Simulation summary

PBEsol predicts that Zr2SeS in C2/c has a mean density of states in a window of roughly ±0.4 eV centred on EF of 0.617 states/eV per atom.

PBEsol gives Ni3PdRu2GeSi2 in Ama2, no. 40 (at 1.5 GPa) a mean density of states in a window of roughly ±0.4 eV centred on EF of 0.603 states/eV per atom.

HSE06 predicts that Mg2Ge in Pnma, no. 62 (+1.6% biaxial strain in the (001) plane, other dimensions held) has a mean density of states in a window of roughly ±0.4 eV centred on EF of 0.131 states/eV per atom.

r2SCAN predicts that Mn2LaSi2N in Cmmm, no. 65 (+1% uniaxial strain along [100], other dimensions held) has a mean density of states in a window of roughly ±0.4 eV centred on EF of 0.446 states/eV per atom and a maximum local spin moment of 2.701 μB.